Simulation summary

La2Zr2O5Te2 (I4/mmm, no. 139) / r²SCAN+rVV10 / volume: 21 A^3/atom
BeCd2Te3 (P3m1) / r²SCAN / volume: 31 A^3/atom